Na$_4$SrSe$_2$F$_2$ (space group P4/mmm) by PET-MAD-S 1.6+D3(BJ) (machine-learned potential) -> c$_{11}$ 66.10 GPa, c$_{12}$ 19.59 GPa, c$_{13}$ 1.75 GPa, c$_{33}$ 12.06 GPa, c$_{44}$ -7.53 GPa
HgSn$_2$ (space group Fm$\bar{3}$m) by DFT (LDA) -> c$_{11}$ 69.06 GPa, c$_{12}$ 54.43 GPa, c$_{44}$ -7.16 GPa
ordered Zr$_{0.25}$Ti$_{0.75}$N (space group Pm$\bar{3}$m) by DFT (PBEsol) (remark: doubtful) -> c$_{11}$ 629.2 GPa, Hill-averaged Poisson ratio 0.234, speed of sound (longitudinal, polycrystalline) 9.415 km/s
BaHgF$_4$ (space group R$\bar{3}$m) by DFT (PBEsol) -> c$_{11}$ 79.19 GPa, c$_{12}$ 79.43 GPa, c$_{13}$ 66.28 GPa, c$_{33}$ 109.1 GPa, c$_{44}$ 23.39 GPa
BaAl$_2$TiO$_6$ (space group P4/mmm) by rigid-ion Morse (force field) -> c$_{11}$ 176.1 GPa, c$_{12}$ 243.9 GPa, c$_{13}$ 128.3 GPa, c$_{33}$ 298.8 GPa, c$_{44}$ 6.36 GPa
FeMn2SnO6 (space group R3) by MACE-MPA-0 (machine-learned potential) (remark: not the ground state) -> c$_{11}$ 226.6 GPa, c$_{12}$ 158.4 GPa, c$_{13}$ 106.2 GPa, c$_{33}$ 228.8 GPa, c$_{44}$ 12.56 GPa
t-HfO$_2$ by DFT (PBE) -> c$_{11}$ 364.9 GPa, c$_{12}$ 230.4 GPa, c$_{13}$ 56.95 GPa, c$_{33}$ 277.2 GPa, c$_{44}$ 6.64 GPa
BiGaN2 (space group P3m1) by DFT (LDA) (remark: doubtful: the cell is unstable against strain in DFT) -> c$_{11}$ 224.7 GPa, c$_{12}$ 83.04 GPa, c$_{13}$ 44.71 GPa, c$_{33}$ 108.2 GPa, c$_{44}$ -65.15 GPa
YAlPAs (space group R3m) by PET-OMAD-S (machine-learned potential) (remark: doubtful: the cell is unstable against strain in DFT) -> c$_{11}$ 82.30 GPa, c$_{12}$ 42.01 GPa, c$_{13}$ 42.18 GPa, c$_{33}$ 121.4 GPa, c$_{44}$ 0.00 GPa
Ta$_3$Hg (space group Pm$\bar{3}$m) by DFT (r2SCAN) (remark: doubtful: the cell is unstable against strain in DFT) -> c$_{11}$ 135.5 GPa, c$_{12}$ 218.1 GPa, c$_{44}$ 65.25 GPa
Co (space group Im$\bar{3}$m) by optB86b-vdW (remark: doubtful: the cell is unstable against strain in DFT) -> c$_{11}$ 190.2 GPa, c$_{12}$ 243.0 GPa, c$_{44}$ 144.9 GPa
LaScO$_3$ (space group P3m1) by DFT (PBEsol) (remark: doubtful: the cell is unstable against strain in DFT) -> c$_{11}$ 202.0 GPa, c$_{12}$ 157.6 GPa, c$_{13}$ 83.58 GPa, c$_{33}$ 142.2 GPa, c$_{44}$ 66.77 GPa
WGa$_3$ (space group I4/mmm) by DFT (PBE) (remark: doubtful: the cell is unstable against strain in DFT) -> c$_{11}$ 106.4 GPa, c$_{12}$ 205.4 GPa, c$_{13}$ 92.73 GPa, c$_{33}$ 214.2 GPa, c$_{44}$ 44.64 GPa
MoNi$_2$Sn (space group Fm$\bar{3}$m) by MACE-MPA-0 (machine-learned potential) -> c$_{11}$ 185.2 GPa, c$_{12}$ 214.0 GPa, c$_{44}$ 75.67 GPa
AgCuPdSn (space group F$\bar{4}$3m) by PET-OMat-S (machine-learned potential) -> c$_{11}$ 106.4 GPa, c$_{12}$ 107.7 GPa, c$_{44}$ 46.28 GPa
SbBN$_2$ (space group R3m) by PET-OMat-S (machine-learned potential) -> c$_{11}$ 340.3 GPa, c$_{12}$ 154.5 GPa, c$_{13}$ 15.42 GPa, c$_{33}$ 161.5 GPa, c$_{44}$ -14.88 GPa
Au$_3$Cu$_3$Sn$_2$ (space group P$\bar{6}$m2) by PET-OMat-S (machine-learned potential) -> c$_{11}$ 55.65 GPa, c$_{12}$ 117.6 GPa, c$_{13}$ 88.38 GPa, c$_{33}$ 141.2 GPa, c$_{44}$ 42.56 GPa
MgTiO$_3$ (space group P4mm) by MACE-MPA-0 (machine-learned potential) (remark: doubtful: the cell is unstable against strain in DFT) -> c$_{11}$ 151.4 GPa, c$_{12}$ 30.46 GPa, c$_{13}$ 20.31 GPa, c$_{33}$ 49.31 GPa, c$_{44}$ -91.96 GPa
layered rock-salt NaInO$_2$, constrained to the CuInO$_2$ lattice by PET-OMat-S (machine-learned potential) -> c$_{11}$ 167.5 GPa, c$_{12}$ 91.91 GPa, c$_{13}$ 122.9 GPa, c$_{33}$ 333.8 GPa, c$_{44}$ -89.58 GPa
Li2TaNbSe6 (space group R3) by MACE-MPA-0 (machine-learned potential) -> c$_{11}$ 53.61 GPa, c$_{12}$ 26.93 GPa, c$_{13}$ 24.32 GPa, c$_{33}$ 65.20 GPa, c$_{44}$ 1.37 GPa
CoMn$_2$SnO$_6$ (space group R3) by MACE-MPA-0 (machine-learned potential) -> c$_{11}$ 179.1 GPa, c$_{12}$ 209.4 GPa, c$_{13}$ 99.37 GPa, c$_{33}$ 206.3 GPa, c$_{44}$ -93.65 GPa
AuBr (space group F$\bar{4}$3m) by DFT (PBEsol) (remark: doubtful: the cell is unstable against strain in DFT) -> c$_{11}$ 46.84 GPa, c$_{12}$ 46.41 GPa, c$_{44}$ -161.0 GPa
TaWCo$_6$ (space group P$\bar{6}$m2) by EAM (force field) -> c$_{11}$ 128.4 GPa, c$_{12}$ 387.8 GPa, c$_{13}$ 144.1 GPa, c$_{33}$ 355.1 GPa, c$_{44}$ 47.13 GPa
Rh$_3$Cu$_3$Ni$_2$ (space group R$\bar{3}$m) by SevenNet-l3i5 (machine-learned potential) -> c$_{11}$ 277.0 GPa, c$_{12}$ 156.7 GPa, c$_{13}$ 111.7 GPa, c$_{33}$ 296.7 GPa, c$_{44}$ 26.87 GPa
TlAl$_7$ (space group R$\bar{3}$m) by PET-MAD-S 1.6 (machine-learned potential) -> c$_{11}$ 107.6 GPa, c$_{12}$ 59.17 GPa, c$_{13}$ 44.93 GPa, c$_{33}$ 107.3 GPa, c$_{44}$ -17.09 GPa
NiY$_2$O$_4$ (space group I4/mmm) by MACE-MPA-0 (machine-learned potential) -> c$_{11}$ 314.6 GPa, c$_{12}$ 73.25 GPa, c$_{13}$ 128.2 GPa, c$_{33}$ 371.5 GPa, c$_{44}$ -16.53 GPa
Sc$_2$AlSb$_3$ (space group P$\bar{6}$m2) by PET-OMat-S (machine-learned potential) -> c$_{11}$ 76.77 GPa, c$_{12}$ 43.10 GPa, c$_{13}$ 51.07 GPa, c$_{33}$ 77.17 GPa, c$_{44}$ -79.25 GPa
tetragonal SrC$_2$ (space group I4/mmm) by DFT (r2SCAN) -> c$_{11}$ 90.77 GPa, c$_{12}$ 32.54 GPa, c$_{13}$ 15.87 GPa, c$_{33}$ 185.9 GPa, c$_{44}$ -0.56 GPa
Sc$_2$BN$_3$ (space group P$\bar{3}$m1) by DFT (PBE) (remark: doubtful: the cell is unstable against strain in DFT) -> c$_{11}$ 129.7 GPa, c$_{12}$ 417.9 GPa, c$_{13}$ 110.3 GPa, c$_{33}$ 459.9 GPa, c$_{44}$ -39.17 GPa
Ca$_4$GeBr$_4$ (space group P$\bar{4}$3m) by DFT (PBEsol) -> c$_{11}$ 45.13 GPa, c$_{12}$ 19.80 GPa, c$_{44}$ -2.05 GPa
PtCuAl (space group I4mm) by PET-OMat-S (machine-learned potential) -> c$_{11}$ 136.8 GPa, c$_{12}$ 183.3 GPa, c$_{13}$ 145.9 GPa, c$_{33}$ 215.7 GPa, c$_{44}$ 84.83 GPa
HfMoSi (space group F$\bar{4}$3m) by PET-OMat-S (machine-learned potential) -> c$_{11}$ 125.8 GPa, c$_{12}$ 107.7 GPa, c$_{44}$ -18.46 GPa